Calculated properties

crystal & system & theory & remark & binding energy Eb of the oxygen 1s level with respect to the vacuum level of the surface without adsorbates (calibrated to one measured line) [eV] & oxygen 1s core-electron binding energy shift (ΔCEBE) from the same level in the substrate [eV] & O 1s core-level shift excluding final-state screening, relative to the same line of the substrate [eV] & final-state term of ΔEB(O 1s) relative to the substrate peak [eV] \\
\hline
clean m-HfO2(-111) & surface O atom (bonded to H and 2 Hf; 0.1 Å above the adsorbate-free surface's top heavy atom) beside reacted SiMe3(OH) (split into C3H9OSi (on Hf) and H (on O)), adsorbate coverage of 0.76 per nm² & r²SCAN ΔSCF on r²SCAN+rVV10 geometries & its lab check passed, but had no case like this; other products may be lower & 537.13 & 1.65 & 0.52 & 1.13 \\